Formula & Symmetry & System & Method & Remark & Result \\
\hline
trigonal Ni5AgIn9 & P31m, No. 157 & Cd_In (next to 1 Ag, 6 In and 4 Ni), 11.1% Cd & HSE06 & - & density of states within about 0.4 eV of the Fermi level 0.262 states/eV per atom \\
monoclinic ordered W5Ge0.5Si2.5 & C2, No. 5 & - & HISS & - & density of states within about 0.4 eV of the Fermi level 0.422 states/eV per atom \\
AgCu2O4 & C2/c & Pt substituting for Cu, 1 in 8 & N12 & - & density of states within about 0.4 eV of the Fermi level 0.415 states/eV per atom \\
MnCoP6 & C2/m & neutral Mn vacancy, 32-atom cell & HSE06 & - & density of states within about 0.4 eV of the Fermi level 0.149 states/eV per atom; spin polarisation near the Fermi level -24.30 %; net spin moment of the cell 8.412 μB; largest spin moment on one atom 3.285 μB \\
YCu3P2 & P-1 & neutral Y vacancy, 24-atom cell & r²SCAN & doubtful: this method may have relaxed the cell to another structure than the given one & density of states within about 0.4 eV of the Fermi level 0.273 states/eV per atom \\
triclinic V2S3 & P-1, No. 2 & - & HSE06 & doubtful & density of states within about 0.4 eV of the Fermi level 0.073 states/eV per atom; spin polarisation near the Fermi level 97.52 %; largest spin moment on one atom 1.941 μB \\
tetragonal ScZr5Zn4 & P4/mmm, No. 123 & Ga_Zn (site 1 of 2), 1 in 16 & r²SCAN & - & density of states within about 0.4 eV of the Fermi level 0.732 states/eV per atom \\
hexagonal Ta3Ru3GeSi2 & P-62m, No. 189 & - & r²SCAN & - & density of states within about 0.4 eV of the Fermi level 0.555 states/eV per atom \\
1T-SiTe2 & - & Se_Si, 5.56% Se & r²SCAN & doubtful: the k-mesh, or the interpolation on it, may be too coarse & density of states within about 0.4 eV of the Fermi level 0.352 states/eV per atom \\
Sc4FeRh3 & I4/mmm & neutral Fe vacancy, 32-atom cell & TM & - & density of states within about 0.4 eV of the Fermi level 0.433 states/eV per atom \\
monoclinic Zr2GaS4 & P2/m, No. 10 & - & r²SCAN & - & density of states within about 0.4 eV of the Fermi level 0.312 states/eV per atom \\
tetragonal MgPt4PdSb & P4/mmm, No. 123 & neutral V_Pt, 28-atom cell & sX-LDA & - & density of states within about 0.4 eV of the Fermi level 0.269 states/eV per atom \\
monoclinic NbMnRu2 & C2/m, No. 12 & - & r²SCAN & - & density of states within about 0.4 eV of the Fermi level 0.515 states/eV per atom; spin polarisation near the Fermi level 53.36 %; largest spin moment on one atom 3.647 μB \\
monoclinic Zr3Nb2CN4 & Cm, No. 8 & neutral V_Zr (site 2 of 3), 30-atom cell & PBEsol & - & density of states within about 0.4 eV of the Fermi level 0.295 states/eV per atom \\
tetragonal TiRu4Ge3 & I4/mmm, No. 139 & Sc_Ti, 1 in 4 & vdW-DF3-opt2 & - & density of states within about 0.4 eV of the Fermi level 0.218 states/eV per atom \\
tetragonal Zr3Ge2 & P4/mbm, No. 127 & Hf_Zr (4-fold site), 1 in 18 & r²SCAN & - & density of states within about 0.4 eV of the Fermi level 0.679 states/eV per atom \\